indium interstitial close to the amorphous Al2O3/amorphous InGaZn4O7 interface, 0.7 Å into the amorphous InGaZn4O7 from interface 2, bonded to 5 O at charge +3, bonded to 5 O at charge +1 / TASK (remark: one site in one model; a metastable level in HSE06; the glass itself may hold the carrier; includes a wider rearrangement of the stack; the defect moves or rebonds away from this site; the same calculation in HSE06 missed its lab check) / transition level above valence band of amorphous InGaZn4O7 (+2/+1): 1.98 eV
oxygen interstitial close to the amorphous HfO2/amorphous InGaZn4O7 interface, 2.4 Å into the amorphous HfO2 from interface 1, bonded to 3 Hf + 1 O at charge +2, bonded to 4 Hf at charge -2 / HISS (remark: one site in one model; a metastable level in HSE06; includes a wider rearrangement of the stack; the defect moves or rebonds away from this site; not converged with the cell's size; the same calculation in HSE06 missed its lab check) / transition level above valence band of amorphous InGaZn4O7 (-1/-2): 1.77 eV